First-principles data

With DFT (r2SCAN), we obtain for cubic Fe4MnZr in F-43m, cubic a density of 7.42 g/cm³, a cohesive energy of 4.71 eV/atom and a states at Fermi level of 0.87 per eV per atom.

Calculations on orthorhombic TiCuBaS3 in Cmcm, orthorhombic with DFT (r2SCAN) yield a density of 4.65 g/cm³, an energy above competing phases of 44 meV/atom and a cohesive energy of 4.84 eV/atom.

With DFT (PBE), we obtain for CuB5S4 in I-4 a density of 3.46 g/cm³, an energy above competing phases of 178 meV/atom and a cohesive energy of 4.81 eV/atom.

With DFT (r2SCAN), we obtain for rhombohedral BeZr3C3 in R3m, rhombohedral a density of 6.31 g/cm³, a cohesive energy of 7.09 eV/atom and a states at Fermi level of 0.139 per eV per atom.